Relaxed structures from a DFT study of these cases:
- Hf(NO3)4 adsorbed on a full inhibitor layer of acetylacetone (enol) (bound by Hacac + OH* → C5H7O2* + H2O; 3.3 per nm²) on amorphous HfO2 with 6.7 OH per nm²
- the reaction [C5H7O2]* + Hf(NO3)4 → NO3* + [C5H7O2]Hf(NO3)3* at a full inhibitor layer of acetylacetone (enol) (bound by Hacac + OH* → C5H7O2* + H2O; 3.3 per nm²) on amorphous HfO2 with 6.7 OH per nm²
- the reaction O-H* + Hf(NO3)4 → O-Hf(NO3)3* + HNO3 at a full inhibitor layer of acetylacetone (enol) (bound by Hacac + OH* → C5H7O2* + H2O; 3.3 per nm²) on amorphous HfO2 with 6.7 OH per nm²
- Hf(NO3)4 adsorbed on a full inhibitor layer of acetylacetone (enol) (bound by Hacac + OH* → C5H7O2* + H2O; 3.3 per nm²), less one molecule per cell, on amorphous HfO2 with 6.7 OH per nm²
- the reaction O-H* + Hf(NO3)4 → O-Hf(NO3)3* + HNO3 at a full inhibitor layer of acetylacetone (enol) (bound by Hacac + OH* → C5H7O2* + H2O; 3.3 per nm²), less one molecule per cell, on amorphous HfO2 with 6.7 OH per nm²
- the reaction Hf(NO3)4 → Hf(NO3)3* + NO3* at a full inhibitor layer of acetylacetone (enol) (bound by Hacac + OH* → C5H7O2* + H2O; 3.3 per nm²), less one molecule per cell, on amorphous HfO2 with 6.7 OH per nm²
- the reaction [C5H7O2]* + Hf(NO3)4 → NO3* + [C5H7O2]Hf(NO3)3* at a full inhibitor layer of acetylacetone (enol) (bound by Hacac + OH* → C5H7O2* + H2O; 3.3 per nm²), less one molecule per cell, on amorphous HfO2 with 6.7 OH per nm²

They can include metastable forms and reference structures, such as a clean host or a free molecule. Learned potentials proposed many of the starting structures, and made any amorphous part.

A slab (C15H32Hf29N4O78), relaxed in r2SCAN+rVV10 with the first 49 atoms held:
158
Lattice="11.0452 0 0 -0.3012 10.8186 0 0 0 32.5" pbc="T T F"
H 3.936 6.808 6
O 4.147 7.473 6.655
H 0.503 1.544 7.021
H 2.618 3.776 7.005
O 1.034 0.885 7.479
O 1.971 3.436 7.627
H 6.892 8.544 7.691
O 1.544 9.102 7.869
O 9.528 8.735 8.066
Hf 3.057 7.979 8.209
H 4.377 10.627 8.22
O 2.018 6.307 8.3
O 4.565 9.685 8.312
O 6.901 8.257 8.61
Hf -0.088 9.996 8.559
O 10.165 4.413 8.75
Hf 2.333 1.742 8.914
O 4.261 1.958 8.916
Hf 1.026 4.792 8.981
H 6.879 6.044 8.958
O 9.872 0.572 9.287
O 6.962 5.309 9.578
O 7.571 2.533 9.751
Hf 8.725 8.243 9.782
O 1.72 0.124 9.932
Hf 5.617 9.168 10.042
O 1.548 3.061 10.13
Hf 8.717 4.309 10.109
O 3.958 7.954 10.117
Hf 5.618 2.347 10.356
O 9.403 6.454 10.389
O 10.53 9.066 10.431
O 5.564 0.263 10.567
Hf 8.797 1.012 10.78
O 7.66 9.826 10.836
O 0.983 5.385 10.872
O 5.046 4.194 10.951
O 6.887 7.56 10.973
O 9.74 2.813 11.216
Hf 6.206 5.764 11.69
O 1.466 8.172 11.661
Hf 0.733 10.249 11.7
Hf -0.152 6.857 11.828
Hf 0.517 3.438 11.92
O 7.726 4.499 11.956
O 4.279 2.079 12.061
O 6.846 1.814 12.203
Hf 3.387 7.977 12.179
O 5.192 9.052 12.168
O 9.98 0.179 12.256
O 1.014 1.497 12.357
O 4.185 6.154 12.381
O 10.287 5.046 12.599
O 2.797 10.2 12.603
Hf 5.133 0.314 12.679
Hf 7.369 8.683 12.745
Hf 4.055 3.935 12.82
O 9.419 8.114 12.773
O 2.066 4.102 13.16
O 6.81 6.869 13.477
O 6.669 10.459 13.489
Hf 7.423 3.2 13.588
O 5.796 4.372 13.599
O 0.443 9.922 13.722
O 0.395 6.865 13.91
Hf 10.762 1.085 13.982
O -0.039 3.159 14.185
O 8.846 1.784 14.27
O 3.001 8.109 14.265
O 3.845 2.774 14.619
Hf 10.255 5.141 14.583
O 4.413 0.176 14.653
Hf 10.126 8.623 14.709
Hf 2.236 10.119 14.735
O 8.286 4.77 14.77
O 7.946 8.749 14.81
H 5.06 6.254 15.036
Hf 7.871 0.188 15.12
O 1.53 1.228 15.087
O 6.53 1.933 15.062
Hf 1.921 3.327 15.068
O 3.218 5.251 15.323
Hf 7.505 6.682 15.426
Hf 1.859 6.844 15.377
O 9.599 10.542 15.389
O 9.556 6.867 15.622
O 0.783 4.983 15.838
O 0.971 8.652 15.843
O 5.483 6.329 15.91
Hf 4.829 1.673 16.041
O 6.198 10.791 16.622
H 6.47 3.917 16.76
O 3.173 0.068 16.852
O 3.036 3.113 16.939
O 5.544 3.656 16.877
H 6.037 9.888 16.923
Hf 4.145 5.123 17.08
H 0.552 0.349 17.159
O 7.691 5.363 17.223
O 7.397 8.036 17.178
O 2.739 6.79 17.301
H 0.637 9.587 17.747
H 2.702 2.929 17.827
C 2.501 0.201 17.954
H 2.682 7.486 17.958
C 0.76 10.647 17.975
O 5.094 1.477 18.235
C 8.024 8.005 18.279
H 9.155 9.785 18.34
C 8.144 5.557 18.39
O 5.117 6.392 18.591
H 9.138 3.714 18.732
H 7.477 10.013 18.789
H 0.606 0.078 18.93
C 8.428 6.824 18.912
C 8.327 9.338 18.901
O 3.337 4.432 19.028
O 0.423 5.986 18.957
C 3.075 0.679 19.131
C 4.39 1.172 19.228
H 7.45 3.73 19.218
C 8.369 4.324 19.214
H 5.412 8.792 19.432
C 4.782 6.789 19.744
N 0.438 6.671 19.911
H 8.84 6.893 19.91
O 0.631 7.962 19.891
H 8.615 9.262 19.948
H 2.478 0.625 20.031
H 8.676 4.545 20.236
C 3.269 4.909 20.205
C 5.421 8.053 20.236
H 6.468 7.852 20.476
H 5.949 0.797 20.614
C 5.021 1.372 20.578
C 3.879 6.105 20.582
H 5.296 2.423 20.697
H 1.51 3.855 20.789
O 0.233 6.245 21.128
H 4.929 8.457 21.117
C 2.492 4.096 21.199
O -0.005 10.247 21.326
H 4.375 1.06 21.398
H 3.013 3.148 21.352
H 3.772 6.438 21.605
Hf 0.395 8.223 22.023
O 9.259 8.189 22.032
O 2.433 9.102 22.004
H 2.379 4.599 22.157
N -0.072 10.762 22.513
O 0.049 1.096 22.72
N 2.841 8.366 22.982
N 9.172 7.396 23.063
O 1.933 7.518 23.371
O 0.081 9.875 23.444
O 8.144 6.998 23.495
O 10.33 7.103 23.546
O 3.916 8.44 23.472

A slab (C15H32Hf29N4O78), relaxed in r2SCAN+rVV10 with the first 49 atoms held:
158
Lattice="11.0452 0 0 -0.3012 10.8186 0 0 0 32.5" pbc="T T F"
H 3.936 6.808 6
O 4.147 7.473 6.655
H 0.503 1.544 7.021
H 2.618 3.776 7.005
O 1.034 0.885 7.479
O 1.971 3.436 7.627
H 6.892 8.544 7.691
O 1.544 9.102 7.87
O 9.528 8.735 8.066
Hf 3.057 7.979 8.209
H 4.377 10.627 8.22
O 2.018 6.307 8.3
O 4.565 9.685 8.312
O 6.901 8.257 8.61
Hf -0.088 9.996 8.559
O 10.165 4.413 8.75
Hf 2.333 1.742 8.914
O 4.261 1.958 8.916
Hf 1.026 4.792 8.981
H 6.879 6.044 8.958
O 9.872 0.572 9.287
O 6.962 5.309 9.578
O 7.571 2.533 9.751
Hf 8.725 8.243 9.782
O 1.72 0.124 9.932
Hf 5.617 9.168 10.042
O 1.548 3.061 10.13
Hf 8.717 4.309 10.109
O 3.958 7.954 10.117
Hf 5.618 2.347 10.356
O 9.403 6.454 10.389
O 10.53 9.066 10.431
O 5.564 0.263 10.567
Hf 8.797 1.012 10.78
O 7.66 9.826 10.836
O 0.983 5.385 10.872
O 5.046 4.194 10.951
O 6.887 7.56 10.973
O 9.74 2.813 11.216
Hf 6.206 5.764 11.69
O 1.466 8.172 11.661
Hf 0.733 10.249 11.7
Hf -0.152 6.857 11.828
Hf 0.517 3.438 11.92
O 7.726 4.499 11.956
O 4.279 2.079 12.061
O 6.846 1.814 12.203
Hf 3.387 7.977 12.179
O 5.192 9.052 12.168
O 9.977 0.179 12.257
O 1.013 1.496 12.357
O 4.185 6.155 12.378
O 10.289 5.046 12.596
O 2.796 10.202 12.608
Hf 5.131 0.316 12.684
Hf 4.058 3.938 12.819
O 9.415 8.114 12.777
Hf 7.365 8.681 12.751
O 2.068 4.102 13.154
O 6.803 6.869 13.482
O 6.665 10.457 13.497
Hf 7.423 3.199 13.587
O 5.798 4.374 13.599
O 0.438 9.92 13.721
O 0.401 6.864 13.911
Hf 10.758 1.083 13.979
O -0.038 3.158 14.181
O 8.844 1.779 14.278
O 3 8.108 14.264
O 3.849 2.767 14.607
Hf 10.262 5.142 14.578
O 4.407 0.165 14.672
Hf 10.121 8.619 14.71
Hf 2.23 10.113 14.736
O 8.294 4.766 14.751
O 7.939 8.745 14.826
O 6.521 1.932 15.048
Hf 7.867 0.188 15.127
O 1.527 1.225 15.087
Hf 1.924 3.324 15.053
H 5.052 6.276 15.081
O 3.222 5.246 15.315
Hf 7.504 6.664 15.43
Hf 1.867 6.846 15.384
O 9.596 10.54 15.392
O 9.556 6.861 15.61
O 0.789 4.981 15.843
O 0.968 8.653 15.846
Hf 4.829 1.675 16.043
O 5.491 6.322 15.95
O 6.504 0.015 16.648
H 6.473 3.914 16.819
O 3.122 0.074 16.883
O 3.053 3.088 16.911
O 5.543 3.645 16.894
H 6.034 9.959 17.018
H 0.457 0.273 17.088
Hf 4.124 5.099 17.084
O 7.756 5.307 17.199
O 7.422 7.965 17.221
O 2.812 6.833 17.274
H 2.666 2.907 17.778
H 0.617 9.587 17.817
C 2.403 0.295 17.93
H 2.803 7.531 17.933
C 0.68 10.669 17.95
C 8.182 7.929 18.237
O 5.031 1.48 18.26
C 8.421 5.497 18.262
H 9.118 9.823 18.283
H 9.59 3.734 18.422
O 5.209 6.127 18.708
C 8.763 6.763 18.748
H 0.485 0.157 18.872
O 3.058 4.528 18.922
C 8.434 9.245 18.914
C 8.829 4.259 19.009
H 7.51 9.825 18.976
C 2.901 0.932 19.072
H 7.97 3.589 19.093
C 4.226 1.39 19.215
O 3.339 8.771 19.517
H 9.368 6.835 19.642
H 2.245 1.013 19.928
C 4.968 6.402 19.919
H 8.875 9.131 19.902
H 9.231 4.476 19.998
H 6.051 8.224 20.008
C 2.991 4.958 20.116
O 1.305 8.672 20.321
N 2.58 8.892 20.415
H 5.038 2.851 20.528
H 0.929 4.622 20.492
C 4.73 1.802 20.57
C 3.877 5.891 20.65
C 5.921 7.327 20.614
H 6.902 6.849 20.678
H 5.621 1.216 20.808
H 1.971 3.289 20.935
C 1.892 4.378 20.951
H 3.988 1.667 21.357
O 10.663 1.78 21.428
H 5.578 7.6 21.61
O 2.924 9.265 21.607
O 10.255 10.422 21.629
N 0.107 0.747 21.731
H 3.768 6.178 21.688
H 1.912 4.728 21.982
O 10.323 7.806 22.129
O 1.315 0.623 22.198
Hf 0.889 9.257 22.376
N -0.062 6.824 22.65
O 10.546 5.734 22.794
O 1.14 7.174 23.003
O 2.106 9.626 24.144
O -0.037 9.567 24.337
N 1.098 9.729 24.949
O 1.196 9.947 26.108

A slab (C15H32Hf28O66), relaxed in r2SCAN+rVV10 with the first 49 atoms held:
141
Lattice="11.0452 0 0 -0.3012 10.8186 0 0 0 30" pbc="T T F"
H 3.936 6.808 6
O 4.147 7.473 6.655
H 0.503 1.544 7.021
H 2.618 3.776 7.005
O 1.034 0.885 7.479
O 1.971 3.436 7.627
H 6.892 8.544 7.691
O 1.544 9.102 7.87
O 9.528 8.735 8.066
Hf 3.057 7.979 8.209
H 4.377 10.627 8.22
O 2.018 6.307 8.3
O 4.565 9.685 8.312
O 6.901 8.257 8.61
Hf -0.088 9.996 8.559
O 10.165 4.413 8.75
Hf 2.333 1.742 8.914
O 4.261 1.958 8.916
Hf 1.026 4.792 8.981
H 6.879 6.044 8.958
O 9.872 0.572 9.287
O 6.962 5.309 9.578
O 7.571 2.533 9.751
Hf 8.725 8.243 9.782
O 1.72 0.124 9.932
Hf 5.617 9.168 10.042
O 1.548 3.061 10.13
Hf 8.717 4.309 10.109
O 3.958 7.954 10.117
Hf 5.618 2.347 10.356
O 9.403 6.454 10.389
O 10.53 9.066 10.431
O 5.564 0.263 10.567
Hf 8.797 1.012 10.78
O 7.66 9.826 10.836
O 0.983 5.385 10.872
O 5.046 4.194 10.951
O 6.887 7.56 10.973
O 9.74 2.813 11.216
Hf 6.206 5.764 11.69
O 1.466 8.172 11.661
Hf 0.733 10.249 11.7
Hf -0.152 6.857 11.828
Hf 0.517 3.438 11.92
O 7.726 4.499 11.956
O 4.279 2.079 12.061
O 6.846 1.814 12.203
Hf 3.387 7.977 12.179
O 5.192 9.052 12.168
O 9.976 0.18 12.26
O 1.014 1.496 12.361
O 4.184 6.154 12.378
O 10.287 5.044 12.597
O 2.797 10.202 12.607
Hf 5.129 0.314 12.682
Hf 7.365 8.684 12.747
Hf 4.056 3.937 12.82
O 9.416 8.114 12.774
O 2.066 4.1 13.158
O 6.808 6.869 13.479
O 6.664 10.458 13.494
Hf 7.423 3.198 13.587
O 5.798 4.372 13.599
O 0.441 9.923 13.722
O 0.395 6.862 13.907
Hf 10.762 1.083 13.984
O -0.037 3.157 14.185
O 8.847 1.782 14.278
O 3.003 8.11 14.262
O 3.846 2.77 14.613
Hf 10.257 5.14 14.58
O 4.409 0.168 14.668
Hf 10.123 8.621 14.708
Hf 2.231 10.115 14.742
O 8.289 4.769 14.761
O 7.941 8.748 14.819
H 5.05 6.304 15.048
Hf 7.871 0.186 15.124
O 1.53 1.223 15.1
O 6.525 1.929 15.056
Hf 1.922 3.323 15.062
O 3.221 5.251 15.305
Hf 7.503 6.677 15.428
Hf 1.863 6.845 15.369
O 9.6 10.539 15.395
O 9.556 6.863 15.614
O 0.786 4.981 15.841
O 0.965 8.651 15.836
O 5.479 6.35 15.92
Hf 4.829 1.675 16.039
O 6.224 10.809 16.649
H 6.472 3.93 16.786
O 3.156 0.053 16.884
O 3.048 3.101 16.928
O 5.543 3.663 16.874
H 6.079 9.915 16.984
Hf 4.134 5.116 17.066
H 0.504 0.099 17.227
O 7.706 5.336 17.206
O 7.429 8 17.213
O 2.774 6.827 17.264
H 2.671 2.921 17.798
H 0.762 9.423 17.897
C 2.486 0.198 17.979
H 2.643 7.42 18.006
C 0.786 10.503 18.055
O 5.068 1.506 18.234
H 9.141 9.822 18.195
C 8.293 5.512 18.314
C 8.16 7.953 18.25
H 9.379 3.705 18.553
O 5.164 6.268 18.628
C 8.645 6.77 18.816
O 3.112 4.577 18.945
C 8.485 9.277 18.881
H 7.581 9.881 18.983
H 0.328 10.765 19.007
C 3.004 0.821 19.118
H 7.716 3.629 19.115
C 8.605 4.264 19.088
C 4.297 1.364 19.214
H 5.491 8.778 19.421
C 4.709 6.828 19.668
H 9.215 6.827 19.734
H 8.984 9.176 19.844
H 2.385 0.822 20.004
C 2.84 5.271 19.977
H 8.948 4.47 20.101
H 0.771 4.906 20.209
C 5.479 8.002 20.192
C 3.545 6.417 20.343
H 6.517 7.706 20.356
C 4.821 1.823 20.546
H 5.112 2.873 20.463
H 5.724 1.256 20.787
C 1.684 4.785 20.799
H 1.8 3.716 20.987
H 5.053 8.406 21.108
H 3.247 6.95 21.234
H 4.096 1.704 21.349
H 1.579 5.321 21.74

A slab (C15H32Hf28O66), relaxed in r2SCAN+rVV10 with the first 49 atoms held:
141
Lattice="11.0452 0 0 -0.3012 10.8186 0 0 0 30" pbc="T T F"
H 3.936 6.808 6
O 4.147 7.473 6.655
H 0.503 1.544 7.021
H 2.618 3.776 7.005
O 1.034 0.885 7.479
O 1.971 3.436 7.627
H 6.892 8.544 7.691
O 1.544 9.102 7.87
O 9.528 8.735 8.066
Hf 3.057 7.979 8.209
H 4.377 10.627 8.22
O 2.018 6.307 8.3
O 4.565 9.685 8.312
O 6.901 8.257 8.61
Hf -0.088 9.996 8.559
O 10.165 4.413 8.75
Hf 2.333 1.742 8.914
O 4.261 1.958 8.916
Hf 1.026 4.792 8.981
H 6.879 6.044 8.958
O 9.872 0.572 9.287
O 6.962 5.309 9.578
O 7.571 2.533 9.751
Hf 8.725 8.243 9.782
O 1.72 0.124 9.932
Hf 5.617 9.168 10.042
O 1.548 3.061 10.13
Hf 8.717 4.309 10.109
O 3.958 7.954 10.117
Hf 5.618 2.347 10.356
O 9.403 6.454 10.389
O 10.53 9.066 10.431
O 5.564 0.263 10.567
Hf 8.797 1.012 10.78
O 7.66 9.826 10.836
O 0.983 5.385 10.872
O 5.046 4.194 10.951
O 6.887 7.56 10.973
O 9.74 2.813 11.216
Hf 6.206 5.764 11.69
O 1.466 8.172 11.661
Hf 0.733 10.249 11.7
Hf -0.152 6.857 11.828
Hf 0.517 3.438 11.92
O 7.726 4.499 11.956
O 4.279 2.079 12.061
O 6.846 1.814 12.203
Hf 3.387 7.977 12.179
O 5.192 9.052 12.168
O 9.976 0.18 12.259
O 1.013 1.496 12.36
O 4.184 6.154 12.378
O 10.287 5.044 12.596
O 2.797 10.202 12.605
Hf 5.13 0.314 12.682
Hf 7.366 8.684 12.747
Hf 4.056 3.938 12.821
O 9.417 8.116 12.772
O 2.065 4.098 13.156
O 6.808 6.869 13.477
O 6.665 10.458 13.493
Hf 7.423 3.198 13.587
O 5.797 4.372 13.599
O 0.441 9.924 13.721
O 0.397 6.861 13.904
Hf 10.761 1.083 13.984
O -0.038 3.157 14.184
O 8.846 1.781 14.276
O 3.002 8.111 14.26
O 3.845 2.77 14.614
Hf 10.256 5.14 14.579
O 4.41 0.168 14.666
Hf 10.123 8.622 14.707
Hf 2.231 10.116 14.741
O 8.289 4.769 14.759
O 7.941 8.749 14.816
H 5.05 6.303 15.043
Hf 7.871 0.186 15.123
O 1.53 1.223 15.1
O 6.525 1.926 15.054
Hf 1.921 3.323 15.062
O 3.221 5.252 15.301
Hf 7.502 6.676 15.427
Hf 1.863 6.845 15.367
O 9.599 10.539 15.395
O 9.556 6.863 15.611
O 0.786 4.981 15.84
O 0.965 8.651 15.834
O 5.478 6.351 15.915
Hf 4.829 1.674 16.04
O 6.225 10.806 16.648
H 6.473 3.93 16.787
O 3.164 0.059 16.88
O 3.047 3.102 16.928
O 5.543 3.664 16.867
H 6.085 9.913 16.987
Hf 4.134 5.117 17.063
H 0.513 0.109 17.229
O 7.703 5.335 17.204
O 7.433 8.001 17.211
O 2.772 6.826 17.262
H 2.67 2.925 17.8
H 0.767 9.428 17.89
C 2.496 0.198 17.979
H 2.635 7.406 18.012
C 0.795 10.507 18.053
O 5.075 1.511 18.233
C 8.164 7.952 18.248
H 9.148 9.819 18.19
C 8.288 5.51 18.315
H 9.348 3.688 18.553
O 5.164 6.272 18.62
C 8.645 6.767 18.815
O 3.119 4.577 18.946
C 8.493 9.275 18.878
H 7.59 9.879 18.984
H 0.339 10.765 19.007
C 3.017 0.813 19.119
H 7.69 3.642 19.133
C 8.589 4.262 19.093
C 4.309 1.359 19.215
H 5.491 8.785 19.4
C 4.708 6.837 19.657
H 9.213 6.822 19.733
H 8.995 9.173 19.839
H 2.402 0.804 20.008
C 2.846 5.274 19.976
H 8.946 4.47 20.101
H 0.793 4.815 20.202
C 5.477 8.014 20.175
C 3.545 6.426 20.333
H 6.514 7.719 20.345
C 4.832 1.82 20.547
H 4.987 2.902 20.5
H 5.808 1.364 20.723
C 1.702 4.778 20.808
H 1.872 3.729 21.062
H 5.048 8.425 21.087
H 3.245 6.963 21.222
H 4.162 1.584 21.371
H 1.558 5.36 21.716

A slab (C15H31Hf29N3O75), relaxed in r2SCAN+rVV10 with the first 49 atoms held:
153
Lattice="11.0452 0 0 -0.3012 10.8186 0 0 0 32.5" pbc="T T F"
H 3.936 6.808 6
O 4.147 7.473 6.655
H 0.503 1.544 7.021
H 2.618 3.776 7.005
O 1.034 0.885 7.479
O 1.971 3.436 7.627
H 6.892 8.544 7.691
O 1.544 9.102 7.869
O 9.528 8.735 8.066
Hf 3.057 7.979 8.209
H 4.377 10.627 8.22
O 2.018 6.307 8.3
O 4.565 9.685 8.312
O 6.901 8.257 8.61
Hf -0.088 9.996 8.559
O 10.165 4.413 8.75
Hf 2.333 1.742 8.914
O 4.261 1.958 8.916
Hf 1.026 4.792 8.981
H 6.879 6.044 8.958
O 9.872 0.572 9.287
O 6.962 5.309 9.578
O 7.571 2.533 9.751
Hf 8.725 8.243 9.782
O 1.72 0.124 9.932
Hf 5.617 9.168 10.042
O 1.548 3.061 10.13
Hf 8.717 4.309 10.109
O 3.958 7.954 10.117
Hf 5.618 2.347 10.356
O 9.403 6.454 10.389
O 10.53 9.066 10.431
O 5.564 0.263 10.567
Hf 8.797 1.012 10.78
O 7.66 9.826 10.836
O 0.983 5.385 10.872
O 5.046 4.194 10.951
O 6.887 7.56 10.973
O 9.74 2.813 11.216
Hf 6.206 5.764 11.69
O 1.466 8.172 11.661
Hf 0.733 10.249 11.7
Hf -0.152 6.857 11.828
Hf 0.517 3.438 11.92
O 7.726 4.499 11.956
O 4.279 2.079 12.061
O 6.846 1.814 12.203
Hf 3.387 7.977 12.179
O 5.192 9.052 12.168
O 9.978 0.18 12.255
O 1.008 1.502 12.349
O 4.179 6.154 12.383
O 10.294 5.051 12.604
O 2.795 10.2 12.599
Hf 5.144 0.315 12.674
Hf 7.362 8.678 12.749
Hf 4.054 3.931 12.817
O 9.418 8.11 12.773
O 2.068 4.113 13.177
O 6.8 6.868 13.482
O 6.676 10.459 13.482
Hf 7.417 3.196 13.596
O 5.791 4.374 13.599
O 0.438 9.923 13.72
O 0.414 6.867 13.916
Hf 10.757 1.089 13.977
O -0.036 3.165 14.196
O 8.846 1.789 14.269
O 2.993 8.109 14.274
O 4.415 0.19 14.631
O 3.849 2.802 14.637
Hf 10.253 5.139 14.588
Hf 10.107 8.627 14.702
Hf 2.234 10.151 14.728
O 8.289 4.767 14.752
O 7.939 8.747 14.816
Hf 7.871 0.184 15.119
O 1.535 1.241 15.053
O 6.527 1.925 15.071
Hf 1.922 3.334 15.08
H 5.035 6.267 15.074
O 3.189 5.281 15.409
Hf 7.493 6.661 15.438
Hf 1.838 6.874 15.378
O 9.598 10.543 15.384
O 9.555 6.865 15.61
O 0.774 5.001 15.864
O 5.476 6.321 15.939
O 0.955 8.675 15.851
Hf 4.821 1.653 16.054
O 6.206 10.741 16.601
O 3.168 0.094 16.794
H 6.458 3.909 16.846
O 3.051 3.031 16.948
O 5.534 3.614 16.935
H 6.082 9.85 16.951
Hf 4.139 5.065 17.126
O 7.686 5.288 17.184
O 7.431 7.958 17.212
H 0.295 10.409 17.168
O 2.799 6.938 17.387
H 0.728 1.273 17.602
H 2.684 2.87 17.825
C 2.517 0.234 17.919
C 1.025 0.263 17.905
H 0.86 8.595 17.95
O 5.137 1.356 18.235
H 9.236 9.707 18.243
C 8.224 5.447 18.323
C 8.161 7.888 18.256
C 2.581 7.52 18.532
O 5.211 6.212 18.628
H 9.193 3.589 18.673
C 8.611 6.696 18.822
H 0.534 7.097 18.753
C 1.191 7.975 18.782
H 0.62 0.086 18.9
O 3.017 4.707 18.897
C 8.514 9.2 18.894
H 7.64 9.854 18.937
C 3.188 0.409 19.113
H 7.491 3.621 19.118
C 8.416 4.204 19.138
C 4.551 0.78 19.183
C 4.835 7.051 19.492
C 3.558 7.658 19.504
H 1.086 8.495 19.732
H 9.134 6.737 19.767
H 8.956 9.087 19.884
H 2.636 0.286 20.036
O 1.267 2.694 20.081
H 8.707 4.417 20.164
H 5.591 10.371 20.222
H 6.438 8.195 20.289
C 5.352 0.485 20.413
H 3.299 8.247 20.372
O 0.288 5.277 20.475
H 6.086 1.267 20.598
Hf 2.364 4.482 20.607
C 5.783 7.379 20.605
H 6.419 6.523 20.824
O 3.914 2.979 21.144
H 4.726 0.34 21.292
N 0.873 2.357 21.279
N 0.497 6.233 21.312
O 0.227 1.371 21.475
H 5.252 7.696 21.501
N 4.666 3.838 21.734
O 1.724 6.292 21.708
O 10.697 6.99 21.677
O 4.12 5.012 21.803
O 1.251 3.166 22.185
O 5.747 3.593 22.167

A slab (C15H32Hf28O66), relaxed in r2SCAN+rVV10 with the first 49 atoms held:
141
Lattice="11.0452 0 0 -0.3012 10.8186 0 0 0 30" pbc="T T F"
H 3.936 6.808 6
O 4.147 7.473 6.655
H 0.503 1.544 7.021
H 2.618 3.776 7.005
O 1.034 0.885 7.479
O 1.971 3.436 7.627
H 6.892 8.544 7.691
O 1.544 9.102 7.87
O 9.528 8.735 8.066
Hf 3.057 7.979 8.209
H 4.377 10.627 8.22
O 2.018 6.307 8.3
O 4.565 9.685 8.312
O 6.901 8.257 8.61
Hf -0.088 9.996 8.559
O 10.165 4.413 8.75
Hf 2.333 1.742 8.914
O 4.261 1.958 8.916
Hf 1.026 4.792 8.981
H 6.879 6.044 8.958
O 9.872 0.572 9.287
O 6.962 5.309 9.578
O 7.571 2.533 9.751
Hf 8.725 8.243 9.782
O 1.72 0.124 9.932
Hf 5.617 9.168 10.042
O 1.548 3.061 10.13
Hf 8.717 4.309 10.109
O 3.958 7.954 10.117
Hf 5.618 2.347 10.356
O 9.403 6.454 10.389
O 10.53 9.066 10.431
O 5.564 0.263 10.567
Hf 8.797 1.012 10.78
O 7.66 9.826 10.836
O 0.983 5.385 10.872
O 5.046 4.194 10.951
O 6.887 7.56 10.973
O 9.74 2.813 11.216
Hf 6.206 5.764 11.69
O 1.466 8.172 11.661
Hf 0.733 10.249 11.7
Hf -0.152 6.857 11.828
Hf 0.517 3.438 11.92
O 7.726 4.499 11.956
O 4.279 2.079 12.061
O 6.846 1.814 12.203
Hf 3.387 7.977 12.179
O 5.192 9.052 12.168
O 9.976 0.18 12.26
O 1.013 1.497 12.36
O 4.184 6.154 12.38
O 10.288 5.044 12.597
O 2.797 10.203 12.606
Hf 5.131 0.314 12.681
Hf 7.366 8.683 12.747
Hf 4.056 3.938 12.82
O 9.416 8.115 12.774
O 2.066 4.098 13.158
O 6.806 6.869 13.478
O 6.666 10.457 13.493
Hf 7.424 3.198 13.587
O 5.797 4.372 13.599
O 0.441 9.924 13.722
O 0.396 6.862 13.906
Hf 10.761 1.083 13.983
O -0.038 3.157 14.187
O 8.846 1.782 14.278
O 3.004 8.111 14.261
O 3.846 2.769 14.613
Hf 10.258 5.141 14.58
O 4.411 0.168 14.664
Hf 10.122 8.622 14.708
Hf 2.232 10.118 14.741
O 8.29 4.769 14.761
O 7.94 8.748 14.819
Hf 7.87 0.186 15.124
O 1.529 1.223 15.099
O 6.525 1.928 15.055
Hf 1.922 3.323 15.063
H 5.05 6.303 15.053
O 3.221 5.249 15.305
Hf 7.502 6.675 15.427
Hf 1.865 6.848 15.368
O 9.598 10.54 15.395
O 9.556 6.863 15.614
O 0.787 4.982 15.843
O 0.965 8.651 15.836
O 5.481 6.346 15.924
Hf 4.828 1.673 16.039
O 6.22 10.809 16.648
H 6.472 3.928 16.789
O 3.168 0.061 16.879
O 3.052 3.095 16.929
O 5.543 3.66 16.874
H 6.073 9.917 16.985
Hf 4.131 5.112 17.067
H 0.515 0.145 17.217
O 7.71 5.335 17.205
O 7.429 7.998 17.215
O 2.79 6.841 17.254
H 2.672 2.911 17.798
H 0.75 9.453 17.869
C 2.495 0.208 17.975
H 2.666 7.436 17.995
C 0.789 10.53 18.041
O 5.084 1.509 18.246
C 8.164 7.952 18.249
H 9.155 9.815 18.208
C 8.31 5.511 18.307
H 9.417 3.716 18.53
O 5.165 6.245 18.641
C 8.66 6.77 18.81
O 3.074 4.595 18.933
C 8.484 9.275 18.884
H 7.582 9.884 18.971
H 0.33 10.786 18.995
C 3.015 0.817 19.116
H 7.758 3.62 19.102
C 8.64 4.263 19.073
C 4.318 1.343 19.222
H 5.523 8.755 19.464
C 4.707 6.815 19.674
H 9.234 6.828 19.724
C 2.788 5.312 19.945
H 8.968 9.173 19.854
H 2.398 0.814 20.005
H 8.988 4.468 20.085
H 0.703 5.02 20.098
C 5.501 7.964 20.219
C 3.516 6.44 20.323
H 6.534 7.647 20.372
H 5.797 2.221 20.488
C 4.83 1.733 20.583
C 1.585 4.878 20.728
H 1.653 3.809 20.94
H 4.126 2.41 21.07
H 5.085 8.357 21.144
H 4.927 0.851 21.221
H 3.209 6.987 21.203
H 1.46 5.435 21.655
